Simulation summary

Task: estimate the PET-OMat-S (machine-learned potential) result for La$_2$Se$_2$HI (No. 25) (+2% biaxial strain parallel to (100)).
Answer: E$_{strain}$ 3.147 meV/atom and ⟨σ$_∥$⟩ (tension positive) 0.800 GPa

Q: What does PBEsol give for CdZnO2 (P3m1) (+2% biaxial strain in the (0001) plane, other dimensions held)?
A: The ⟨d$_{NN}$⟩ is 2.042 Å, the shortest center-to-vertex distance in the Cd coordination polyhedron is 2.179 Å and the distance from cadmium to the furthest atom in its first coordination sphere is 2.227 Å.

Task: estimate the LDA result for Li$_7$TaO$_6$ (lithium tantalum oxide) (No. 146) (+4.5% [0001] uniaxial strain, lateral dimensions fixed).
Answer: E$_{strain}$ 9.816 meV/atom and axial stress under uniaxial loading (tensile positive) 8.083 GPa

Q: What does PBE+D3(BJ) give for Re2SSeTe2 (P3m1)?
A: The mean density of states in a window of roughly ±0.2 eV centred on E$_F$ is 0.775 states/eV per atom.